amorphous SiO2 with one OH group per six Si atoms (Si36O75H6 model), reaction Si-OH + H2O → Si-OH + H2O of one molecule with one Si-OH bond, at a 1.6 Å scissile bond chosen as representative, where the attacked silicon has 4 O ligands and the leaving oxygen binds 1 H and 1 Si at 126° to the bond
functional: r²SCAN on r²SCAN+rVV10 geometries
remark: the same calculation in r2SCAN+rVV10 missed its lab check on reaction energies; the glass is a bond-switching model; an exchange, so it measures only a rearrangement of the glass
energy change on reaction (starting from the free gas and the empty glass, by-product lost to the gas phase, negative if energetically favoured): 0.00 eV

surface reaction SiHN(C(CH3)(NCH3))(CH3)(ads) → SiN(C(CH3)(NCH3))(CH3)(ads) + H(ads) on CoSi2(111) with Si termination
functional: optB88-vdW//rev-vdW-DF2
remark: the same calculation in rev-vdW-DF2 missed its lab check
reaction barrier measured from the adsorbed reactant: 1.10 eV

(001) face of bare monoclinic HfO2, ordered monolayer of the alcohol C8H18O (R-OH → RO* + H*, R = octyl, H* on a surface anion), 2.53 molecules per square nanometre, with 2 in the computational cell
functional: rev-vdW-DF2
n(gauche) for the tail bonds: 1 per cell
⟨N_bonds⟩ (molecule–surface): 2 per molecule
avg. bond length, adsorbate O to substrate Hf: 2.15 Å

reaction [B(OH)F2–F]⁻(aq) + H2O (B–F bond scission), 3 further explicit waters, in pure water, dissociative path
functional: LC-ωPBE-D3(BJ)/SMD//B3LYP-D4
remark: this method missed its lab check
complexation free energy at 25 °C (reactant complex minus separated reactants): 19.3 kJ mol⁻¹
free energy of the bond-cleaved intermediate (no replacement group bound) with respect to the isolated reactants at 25 °C: 88.4 kJ mol⁻¹
G_rel of the product complex (25 °C, reference: infinitely separated reactants): 37.3 kJ mol⁻¹

SiCl4 adsorbed on bare Ti-terminated TiN(111), coverage 1.08 × 10¹⁴ cm⁻², molecular state
functional: r²SCAN+rVV10
remark: the slab's magnetism is unchecked; the slab's magnetism is probably much exaggerated; at best metastable, as a reacted form is lower in r2SCAN+rVV10
net Bader charge of the adsorbate: -0.45 e
change in work function on adsorption (ΔΦ): -0.92 eV
magnitude of the net Hirshfeld spin moment on the adsorbate: 0.34 μB

gaseous AlH2Br, name: bromodihydridoaluminium
functional: binary-encounter-Bethe (BEB) theory on Hartree-Fock orbitals with an ωB97M-V threshold
remark: not checked against measurements
Maxwellian electron-impact ionization rate coefficient at T_e = 2 eV: 2.1e-16 m³/s
Maxwellian electron-impact ionization rate coefficient at T_e = 3 eV: 1.9e-15 m³/s
Maxwellian electron-impact ionization rate coefficient at T_e = 5 eV: 1.3e-14 m³/s
Maxwellian electron-impact ionization rate coefficient at T_e = 10 eV: 6.4e-14 m³/s

amorphous Si3N4 functionalized with fluorine at 4.3 atoms/nm² and NH at 4.3 groups/nm², reaction F* + HfCl4 → Cl* + HfFCl3, cell footprint 1.16 nm²
functional: ωB97M-V//r²SCAN+rVV10
remark: not checked against measurements; its edge-sharing tetrahedra may be unusually reactive; one patch of a glass that a learned potential made; the slab has a lower form
reaction energy from the separated reactants to the adsorbed products: -0.76 eV
energy of the separated products relative to the separated reactants: 0.31 eV
desorption energy of the gaseous by-product: 1.08 eV

amorphous indium gallium zinc oxide with an atomic ratio of In:Ga:Zn = 2:1:2, In atom (bonded to 6 O at 2.11 to 2.35 Å), no defects, quench #4
functional: DFT-r2SCAN
remark: such values missed their lab check, which had only other elements; a learned potential made the glass; the sign means little, as η is near 1
¹¹⁵In C_Q: 75 MHz
η (EFG): 0.91

peroxide defect formed by hole self-trapping (charge state +2) in a-Ga2O3, within a few Å of a VBM O site, initial bonds: O–Ga 1.81 Å, O–Ga 1.90 Å, O–Ga 1.94 Å
functional: HSE06 (relaxed in HSE06)
remark: a learned potential made the glass; not checked against measurements, and a related check on crystals missed; one site in one model; includes a lasting rearrangement of the glass
correlation energy U including structural relaxation: -0.29 eV

bare hexagonal La2O3(0001), C atom (in C2H6N; bonded to 3 H and N, and to La of the surface) of the adsorbed product of the step SiMe3(NMe2) → SiMe3* + NMe2*, coverage 0.83 per nm²
functional: r²SCAN ΔSCF on r²SCAN+rVV10 geometries
remark: its lab check passed, but had no case like this; the product may have lower forms; a little less sure, as it converged slowly
BE(C 1s) relative to E_vac of the surface prior to adsorption (single-line experimental calibration): 290.29 eV

gaseous Zn(allyl)Cl, name: (allyl)chlorozinc
functional: binary-encounter-Bethe (BEB) theory on Hartree-Fock orbitals with an ωB97M-V threshold
remark: not checked against measurements
peak total electron-impact ionisation cross-section: 13.0 Å²
electron ionization (EI) cross-section peak energy: 75 eV

H/Ru(0001) (1 ML, fcc hollow), surface Ru atom (bonded to 2 H and 9 Ru, and to N of the adsorbate; 0.1 Å above the adsorbate-free surface's top heavy atom; one of 3 alike) beside adsorbed atomic N, at a coverage of 0.99/nm²
functional: r²SCAN on r²SCAN+rVV10 geometries
remark: at best metastable, as a reacted form is lower; a bond of the surface opens
Bader charge on Ru in the ground state: 0.34 e
Bader charge on Ru in the core-hole state, including the charge of the hole: -0.01 e

freestanding rutile-type SnO2 (P42/mnm) nanosheet with (110) faces and a thickness of 8 cation layers, nothing adsorbed on either face
functional: LDA on r²SCAN+rVV10 geometries
remark: not checked against measurements
surface energy σ (mean of both faces): 1.4 J/m2
energy with the rutile-structured bulk (P42/mnm) taken as zero: 229.2 meV per cation
absolute vacuum-level difference between the two surfaces: 0.00 eV

F⁻ attack on GeF3-H in water with cleavage of the Ge–H bond, 1 M etchant, 3 more waters treated explicitly, associative channel
functional: r²SCAN-D4/SMD//B3LYP-D4
remark: this method missed its lab check; the change with temperature is unreliable; ωB97M-V's barriers for Ge and SiGe are far above those from measured etch rates
log10 of the pseudo-first-order Eyring rate constant per bond in s⁻¹ at 80 °C and 1 mol/L etchant: 0.8

isolated slab with 5 metal-atom layers built from bulk ferroelectric Pca21 Hf0.5Zr0.5O2 in the (111) orientation, P_s along c, interleaved Hf and Zr atomic layers, each surface carrying 3 H2O and the positive one donating 1 H⁺ to the negative one, counts per 45 Å² cell
functional: PBEsol on r²SCAN+rVV10 geometries
remark: not checked against measurements
surface energy σ (mean of both faces, relative to the crystal and free H2O at 0 K): -0.1 J/m2
ΔE vs. bulk m-phase (P21/c) and free H2O at 0 K: 37.0 meV per cation
ΔE_bulk of the parent phase relative to the m-phase (P21/c): 55.2 meV per cation
reaction energy per cell of the bare film taking up H2O (negative when exothermic): -8.015 eV

gas-phase ion-pair formation e⁻ + BiMe → Bi⁺ + CH3⁻ + e⁻
functional: ωB97M-V//ωB97X-D3(BJ)
remark: not checked against measurements; an atom's spin-orbit lowering may be too small
thermodynamic energy threshold E_thr at 0 K: 8.99 eV

structural model 2 of SiO2 on (001)-oriented Si, Si atom (bonded to 1 F at 1.60 Å, 1 O at 1.64 Å and 2 Si at 2.35 to 2.37 Å; bonded to the added F; 2.7 Å into the Si from the interface) at a regular Si-Si bond with added 2 F (charge 0; 1.1 Å into the Si from the interface) in a stack
functional: r²SCAN ΔSCF on HSE06 geometries
remark: atoms' shifts narrowly missed their lab check; one small model of the interface; the frozen core made Si's shifts 12% too large in test molecules
Si 2p CLS vs. the same atom with the defect absent: 1.00 eV

dissociative electron attachment to gas-phase IrCl3(NH2) yielding Cl⁻ and IrCl2(NH2)
functional: r²SCAN-D4//ωB97X-D3(BJ)
remark: not checked against measurements
thermodynamic energy threshold E_thr at 0 K: -0.85 eV

the gas-phase protolysis Rh(acac)3 + HI → Rh(acac)2I + Hacac, Hacac: acetylacetone (enol), acac: acetylacetonate
functional: transition-state theory with Eckart tunneling on ωB97M-V//ωB97X-D3(BJ)
remark: this method missed its lab check on rates
log₁₀ of the rate coefficient in cm³ molecule⁻¹ s⁻¹ at 100 °C in the high-pressure limit: -24.2
log₁₀ of the rate coefficient in cm³ molecule⁻¹ s⁻¹ at 200 °C in the high-pressure limit: -21.9
log₁₀ of the rate coefficient in cm³ molecule⁻¹ s⁻¹ at 300 °C in the high-pressure limit: -20.4
log₁₀ of the rate coefficient in cm³ molecule⁻¹ s⁻¹ at 400 °C in the high-pressure limit: -19.3

interstitial sulfur impurity in an asymmetric Σ75 coincidence boundary of fcc copper, (3 -4 0)/(2 -11 10), 52.2°, ML-potential energy ranking 9 of 62 (1 = lowest energy), solute loading 1.04 atoms per nm²
functional: PBEsol + Landauer transport
remark: the same calculation in r2SCAN missed its lab check on pure metals' clean boundaries; the solute changed the boundary's structure
ΔRA relative to the clean boundary: 0.139 fΩ m²
areal resistance: 0.334 fΩ m²
1 − T̄ (T̄ = mean electron transmission probability): 28.1 %
Landauer conductance per unit area: 0.8404 ×10¹⁵ S/m²

gas-phase dissociative electron attachment e⁻ + MoOCl(NEt2) → MoCl(NEt2)⁻ + O
functional: PBE0-D3(BJ)//ωB97X-D3(BJ)
remark: not checked against measurements; a ground state's spin is unsure
thermodynamic energy threshold E_thr at 0 K: 5.25 eV

amorphous In-Zn mixed oxide with a molar In-to-Zn ratio of 1:1, nearest metal to an H on metal at an O vacancy holding one H (charge +1)
functional: HSE06 ΔSCF on r²SCAN geometries
remark: not checked against measurements; a learned potential made the glass; without the cell's charged background, about 0.2 eV higher per unit of positive charge; some sites include a lasting rearrangement of the glass
mean In 3d core-level binding-energy shift over 6 In sites (relative to the In mean in the defect-free film): 0.16 eV
minimum In 3d core-level binding-energy shift over 6 In sites (relative to the In mean in the defect-free film): -0.16 eV
ΔBE(In 3d) relative to the In mean in the defect-free film (max of 6 In sites): 0.65 eV
mean Zn 2p core-level binding-energy shift over 6 Zn sites (relative to the Zn mean in the defect-free film): 0.28 eV
minimum Zn 2p core-level binding-energy shift over 6 Zn sites (relative to the Zn mean in the defect-free film): 0.12 eV
ΔBE(Zn 2p) relative to the Zn mean in the defect-free film (max of 6 Zn sites): 0.47 eV

reaction CF2CFCF2(g) + e⁻ → C2F3(g) + CF2⁻(g), parent molecule: pentafluoroallyl radical
functional: B2GP-PLYP-D3(BJ)//ωB97X-D3(BJ)
remark: not checked against measurements
thermodynamic energy threshold E_thr at 0 K: 3.05 eV

CH3CHCH(a) → CH3CHC(a) + H(a) on the Al-terminated (110) face of Al3Ti
functional: harmonic transition-state theory on RPBE//rev-vdW-DF2
log10 of the forward rate constant in s⁻¹ at 200 °C: 9.6
log10 of the forward rate constant in s⁻¹ at 300 °C: 10.2
log10 of the forward rate constant in s⁻¹ at 400 °C: 10.7
log10 of the backward rate constant in site⁻¹ s⁻¹ at 300 °C and unit coverages: 12.0

the reaction Al(CH3)3* → Al(CH3)2* + CH3* on Al/Sc-terminated Al3Sc(111) precovered with 8.6 Cl per nm², 1.16 nm² cell
functional: harmonic transition-state theory on RPBE//rev-vdW-DF2
remark: may be too fast, as any rise to the separated fragments isn't counted; the reactant is unbound in this method, so this means little
log10 of the forward rate constant in s⁻¹ at 200 °C: -7.6
log10 of the forward rate constant in s⁻¹ at 300 °C: -4.4
log10 of the forward rate constant in s⁻¹ at 400 °C: -2.2

the Σ3 (112)[1-10] symmetric tilt grain boundary in fcc Rh
functional: LAK + Landauer transport
remark: the same calculation in r2SCAN missed its lab check
areal resistance: 0.348 fΩ m²
1 − T̄ (T̄ = mean electron transmission probability): 44.8 %
Landauer conductance per unit area: 1.288 ×10¹⁵ S/m²

LiNbO3 (space group #161), LiNbO3-type phase, stretched in the [10-11] direction under uniaxial stress conditions
functional: DFT-r2SCAN
remark: the structure may change to another form before the highest stress; past the first instability in r2SCAN
deformation energy ΔE at 22.5% strain in tension: 134.0 meV/atom

gaseous SiH3OCH(CH2N(CH3)2)(CH3)
functional: PBE0-D3(BJ)
d(Si-O): 1.66 Å
d(Si-H): 1.49 Å

isolated system of one neutral helium atom and one neutral strontium atom, lowest electronic state found, head-on collision, vs. center-of-mass energy
functional: scalar-relativistic MP2
remark: not checked against measurements
distance of closest approach at 1000 eV: 0.2491 Å
distance of closest approach at 3000 eV: 0.1414 Å

InGaZnO4 (space group P2/m), Mg on Zn's site, Ga and Zn ordered in rows, charge 0, atom: Zn with 5 O at 1.97 to 2.36 Å, 3.2 Å from the defect
functional: r²SCAN ΔSCF
remark: such values missed their lab check, which had only other elements
Zn 2p XPS chemical shift relative to the defect-free host: 0.05 eV
initial-state contribution to the Zn 2p core-level shift relative to the perfect crystal: 0.05 eV
final-state contribution to the Zn 2p core-level shift relative to the perfect crystal: 0.00 eV

added Mo atom in a-Si2N2O, net charge 0, mean of per-cell minimum-energy sites
functional: DFT-r2SCAN
remark: this method missed its lab check; a learned potential made the glass; the guest binds to a flaw of the glass in some cells
NN distance around Mo: 2.00 Å

Mn_W–H_ad complex in free-standing monolayer 2H-WS2
functional: r²SCAN+rVV10 with spin–orbit coupling
remark: such values missed their lab check
(+/0) CTL above the VBM: 0.20 eV
(+/0) CTL below the CBM: 1.51 eV
CTL (+1/0) w.r.t. vacuum: -5.52 eV
(0/−) CTL above the VBM: 1.22 eV
(0/−) CTL below the CBM: 0.50 eV
CTL (0/-1) w.r.t. vacuum: -4.51 eV